First-principles data

According to PBEsol on rescaled r2SCAN geometries, an unsupported 1.21-nm-thick nanosheet with (110) faces, made of Rh (elemental rhodium) (space group No. 225) (9 atomic layers thick, top surface covered by an ordered nitrogen overlayer at 9.8 atoms nm⁻², T = 300 K, current ∥ [11̄0]) (remark: not checked against measurements; functionals differ widely on its moments) has a ballistic conductance per unit width of 23.4 G₀/nm, an area-normalized ballistic conductance of 1.50 ×10¹⁵ S/m², a ballistic conductance per unit area relative to bulk of 0.647, an electrical conductivity normalized to the bulk value for the same constant relaxation time of 0.399 and a ballistic conductance ratio G/G_clean (same crystallographic direction) of 0.857.
At the LC-ωPBE level, a Si dangling bond (backed by three C) near the interface of SiO2 on 4H-SiC(1-100) (0.2 Å into the 4H-SiC from interface 1, total charge 0, reaction: Si• + HF → Si-F + H) (remark: one path at one site in one model; the released atom ends up bonded, not free; the products have a lower arrangement; not checked against measurements) shows an EFS relative to neutral DB + HF(g) of 0.00 eV.
At the DFT (r2SCAN) level, nitrogen on the oxygen site near the interface of a-HfO₂ on a-InGa₃Zn₂O₈ (distance to interface 1 = 1.1 Å, in a-HfO₂, Hf coordination number 3) (remark: one site in one model; one charge is only metastable; includes a wider rearrangement of the stack; not converged with the cell's size; the same calculation in HSE06 missed its lab check) shows an Et − Ev (+4/+3), a-InGa₃Zn₂O₈ of 1.83 eV and an Et − Ev (+3/+2), a-InGa₃Zn₂O₈ of 1.74 eV.
At the harmonic transition-state theory on optB88-vdW//rev-vdW-DF2 level, the reaction Ru(acac)2(CO)2* → Ru(acac)(CO)2* + acac* on Al-terminated RuAl(100) precovered with 2.5 CH3 per nm² (1.61 nm² cell, acac: acetylacetonate) (remark: the same calculation in rev-vdW-DF2 missed its lab check on clean surfaces' barriers; any barrier to entering the layer is left out; may be too fast, as any rise to the separated fragments isn't counted) shows a log10 of the reactive sticking probability at 300 °C, assuming no blocking by the layer of 0.0.
According to DD-r2SCAN, the complex formed by substitutional indium on the hafnium site and substitutional indium on the hafnium site in monoclinic hafnium(IV) oxide (charge-state-specific ground-state geometry) (remark: the pair may not be bound; its two charges lie on unlike sites or axes; not checked against measurements) has a (0/-2) CTL above the VBM of 1.65 eV, a pressure coefficient of ε(0/-2) − EV of 8 meV/GPa and a shift per unit pressure of the (0/-2) trap depth measured from the conduction band edge, EC − ET of 0 meV/GPa.
At the r2SCAN+rVV10 level, wurtzite-structure AlN with 6.25% cation-site occupancy by hafnium and 2.08% charge-compensating metal-site vacancies (film orientation (0001), biaxial strain +2%, one Al₄₄Hf₃N₄₈ SQS, switching path: uniform, via layered hexagonal) (remark: not checked against measurements) shows an energy barrier to polarisation reversal, ΔEb of 222.8 meV per formula unit, a total energy change on polarization reversal with the dopant configuration frozen of 1.6 meV per formula unit and a spontaneous polarization Ps (half the switched charge along c) of 118.4 μC/cm².
According to DFT (r2SCAN), the complex formed by substitutional chlorine on the sulfur site and a hydrogen interstitial in cubic zinc monosulfide (charge 0, C2v symmetry, local vibrational mode: the 4th highest of 4, in a phonon gap) has a kinetic energy distribution (KED) fraction for the Cl atom in the defect of 0.63, a kinetic energy fraction of the mode localized on the larger contributor of the 2 Zn neighbors at 2.36 Å from the defect Cl of 0.09, a mode KE fraction on one Zn at 2.36 Å from defect Cl (lower of 2 values) of 0.09 and an angle between ⟨110⟩ and the displacement of the defect Cl atom of 0 degrees.
According to r2SCAN on HSE06 geometries, the complex formed by substitutional beryllium on the aluminum site and substitutional carbon on the nitrogen site in AlN (aluminium nitride) (charge -1, spin 1/2, about C3v symmetry, nucleus: N with 1 Be at 1.77 Å and 3 Al at 1.88 to 1.89 Å, 3.09 Å from the atom with the most spin, mean of 3 alike) (remark: in a test radical the isotropic part was over 25% off the all-electron value) has an a_iso(¹⁴N) of 7.18 MHz and a ¹⁴N anisotropic hyperfine constant b (A∥ = a + 2b) of 1.87 MHz.